| Compound | Space group | System | Method | Atomic volume [Å³/atom] |
|---|---|---|---|---|
| CoNiS₂ | P3m1 | - | r2SCAN+rVV10 | 16.2 |
| InFeTeO₆ | P4̄2₁m | - | r²SCAN | 11.6 |
| Mo₉Si | P4̄m2 | no spin | r²SCAN | 15.4 |
| Ga₄FeNaO₈ | Cm | - | r2SCAN+U | 10.6 |
| HfGaN | Pmn2₁ | - | r²SCAN | 14.2 |
| VCr₂O₅ | C2/c | - | r2SCAN+U | 10.0 |
| TiBaP₂ | Cmcm | - | r²SCAN | 24.5 |
| SiSeF8 | P212121 | - | r2SCAN+rVV10 | 13.3 |
| CoMgCuO₃ | P2₁/m | - | r2SCAN+U | 9.7 |
| Cu₅Zr₃ | I4/mmm | - | r²SCAN | 15.8 |
| Cu₃W | Fm3̄m | - | r²SCAN | 12.6 |
| ScIn3Se6 | Pm | - | r2SCAN+rVV10 | 27.0 |